DFT results

1. Ir5Ge2Si3 in P4/mmm: r²SCAN volume 13.8 Å³/atom